Calculated properties

Crystal  Case  Method  Remark  Result
hydroxyl-terminated alpha-Al2O3(0001) with 5.1 terminal and 5.1 bridging OH groups per square nanometer  N atom (bonded to 2 H and C, and to Al of the surface; donating an H bond to O) of intact adsorbed aniline, surface coverage 0.73 nm⁻²  HSE06 ΔSCF on r2SCAN+rVV10 geometries  not checked against measurements; at best metastable, as a reacted form is lower; a bond of the surface opens  N 1s CLS vs. N bonded to 2 H and C in gaseous benzenamine 1.41 eV
hydroxylated (001) surface of monoclinic HfO2 with 7.6 bridging OH groups per nm²  N atom (in C8H24N4Ta; bonded to 2 C and Ta, and to Hf of the surface; one of 2 alike) of the adsorbed product of the step O-H* + Ta(NMe2)5 → O-Ta(NMe2)4* + HNMe2, surface coverage 0.95 nm⁻²  HSE06 ΔSCF on r2SCAN+rVV10 geometries  not checked against measurements; the product may have lower forms  N 1s core-level shift vs. N bonded to 2 C and Ta in gas-phase Ta(NMe2)5, averaged over 5 such atoms -0.04 eV
amorphous SiO2 with 4.1 F per nm²  N atom (bonded to 2 C, and to Si of the surface) of intact adsorbed 1,2,4-triazole, coverage 0.69 per nm²  HSE06 ΔSCF on r2SCAN+rVV10 geometries  not checked against measurements; one small patch, and a learned potential made the glass; the surface is metastable, as it has a lower form  core-level N 1s binding-energy shift (relative to N bonded to 2 C in gaseous triazole) 1.48 eV
SiO2 on Si3N4  N atom (bonded to 2 Si at 1.61 to 1.64 Å with an angle of 117°; 0.0 Å from the defect's centre; 4.4 Å into the amorphous Si3N4 from the interface) at an N dangling bond (backed by two Si) (charge -1; 4.4 Å into the amorphous Si3N4 from the interface) in a stack  PBEsol ΔSCF on HSE06 geometries  atoms' shifts narrowly missed their lab check; one small model of the interface  ΔBE (N 1s, same atom, with defect minus without) -2.70 eV; initial-state part of the defect-induced N 1s BE shift (same atom, with vs. without the defect) -2.22 eV; final-state relaxation contribution to the N 1s BE shift vs. the same atom with no defect -0.48 eV
hydroxylated (-111) surface of monoclinic ZrO2 with 4.5 bridging OH groups per nm²  N atom (bonded to 2 C, and to Zr of the surface) of intact adsorbed imidazole, surface coverage 0.75 nm⁻²  HSE06 ΔSCF on r2SCAN+rVV10 geometries  not checked against measurements  core-level N 1s binding-energy shift (relative to N bonded to 2 C in gaseous imidazole) 0.05 eV
AlN(10-10) with one NH2 adsorbed at each top-layer Al site and one H at each top-layer N site  N atom (in C2H8AlN2; bonded to H, N and Al; accepting 2 H bonds from N, donating an H bond to N) of the adsorbed product of the step N-AlEt2* + N2H4 → N-AlEt(NHNH2)* + C2H6 (earlier: AlEt3 monomer binds at N-H and loses Et as C2H6), surface coverage 1.08 nm⁻²  PBEsol ΔSCF on r2SCAN+rVV10 geometries  not checked against measurements; the product may have lower forms  N 1s core-level shift with respect to N bound to 2 H and another N in gaseous N2H4 -3.69 eV
NH2- and NH-covered beta-phase Si3N4(0001) (6.0 and 6.0 per nm², respectively)  N atom (in a molecule with no bond to the surface; bonded to 2 C and Zr; accepting an H bond from N; one of 4 alike) of intact adsorbed Zr(NEtMe)4, surface coverage 0.67 nm⁻²  r2SCAN ΔSCF on r2SCAN+rVV10 geometries  not checked against measurements  N 1s core-electron binding energy shift ΔCEBE relative to N with 2 C and Zr as bonded neighbours in Zr(NEtMe)4 vapour -0.65 eV; initial-state part of the N 1s shift (relative to N bonded to 2 C and Zr in gaseous Zr(NEtMe)4) 0.15 eV; final-state (screening) part of the N 1s shift (relative to N bonded to 2 C and Zr in gaseous Zr(NEtMe)4) -0.80 eV
Al0.25Ga0.75N/Si3N4 heterostructure formed on the polar surfaces of Al0.25Ga0.75N  N atom (bonded to 3 Si at 1.65 to 2.01 Å; 1.6 Å from the defect's centre; 3.7 Å into the amorphous Si3N4 from the interface at the N face (000-1) of Al0.25Ga0.75N) at an N vacancy (charge +1; 2.3 Å into the amorphous Si3N4 from the interface at the N face (000-1) of Al0.25Ga0.75N) in a stack  HSE06 ΔSCF  atoms' shifts narrowly missed their lab check; one small model of the interface; includes a wider rearrangement of the stack; a bond of the stack has broken; a lower structure may be missing  ΔBE (N 1s, same atom, with defect minus without) 0.30 eV
TaN(001)/monoclinic HfO2(001)/TaN(001)  N atom (bonded to 5 Ta at 2.06 to 2.21 Å; 2.4 Å from the defect's centre; 2.1 Å into the electrode from the electrode's outer plane) at interstitial O (3.4 Å into the electrode from the electrode's outer plane) in a stack  LAK ΔSCF on r2SCAN geometries  atoms' shifts narrowly missed their lab check; one small model of the interface; the stack has a lower, rebuilt form; includes a wider rearrangement of the stack  ΔBE (N 1s, same atom, with defect minus without) -0.79 eV